First-principles data

Crystal & Symmetry & System & Method & Remark & γ$_{surf}$ [J/m²] \\
\hline
ZnAg$_{2}$Ca$_{3}$(110) surface & P4/mmm, no. 123 & 7.7 Å film & r2SCAN meta-GGA & - & 0.69 \\
Y$_{3}$Te$_{2}$Se(100) surface & I4/mmm, no. 139 & 8.4 Å film & SevenNet-0 (machine-learned potential) & - & 0.51 \\
AlRu$_{2}$Ti(110) surface & P4/mmm, no. 123 & 8.5 Å film & r2SCAN meta-GGA & - & 2.59 \\
NiHf$_{4}$Si(101) surface & P4/mcc, no. 124 & 6.0 Å film & DFT (PBEsol) & - & 2.18 \\
Ag2H2F5 & Immm & (100) surface, 3.5 Å film & r2SCAN meta-GGA & - & 0.31 \\
Al$_{2}$InNi$_{3}$(110) surface & P4/mmm, no. 123 & 4.1 Å film & HSE06 hybrid DFT & doubtful: it includes the strain energy of another functional's geometry & 1.55 \\
Sr3PdSn3Bi2 & P-62m & (10-10) surface, 7.1 Å film & MACE-MPA-0 (machine-learned potential) & - & 0.38 \\
LiMgInO3 & Imm2 & (010) surface, 10.7 Å film & r2SCAN meta-GGA & - & 1.02 \\
LaSrO$_{4}$(010) surface & Cm, no. 8 & 6.1 Å film & HISS & doubtful: it includes the strain energy of another functional's geometry & 0.73 \\
ZnRu$_{5}$Ta$_{4}$(110) surface & P4/mmm, no. 123 & 4.5 Å film & PET-OMat-S (machine-learned potential) & - & 2.07 \\
Al$_{4}$Cr$_{2}$Zr(101) surface & I4/mmm, no. 139 & 7.9 Å film & SevenNet-l3i5 (machine-learned potential) & - & 1.63 \\
Ag2Al & P4/nmm & (001) surface, 12.0 Å film & r2SCAN+rVV10 & - & 1.48 \\
Ni$_{2}$Si(111) surface & Fm$\bar{3}$m, no. 225 & 6.1 Å film & HSE06 hybrid DFT & doubtful: it includes the strain energy of another functional's geometry & 1.22 \\
Sn$_{6}$CuNi(11$\bar{2}$0) surface & R$\bar{3}$, no. 148 & 9.3 Å film & DFT-LDA & doubtful: it includes the strain energy of another functional's geometry & 0.87 \\
Co$_{3}$Mn(11$\bar{2}$0) surface & P$\bar{6}$m2, no. 187 & 4.9 Å film & HSE06 hybrid DFT & doubtful: it includes the strain energy of another functional's geometry & 0.45 \\
ordered Hf$_{0.75}$Zr$_{0.25}$C(110) surface & P4/mmm, no. 123 & 4.6 Å film & SevenNet-l3i5 (machine-learned potential) & - & 1.69 \\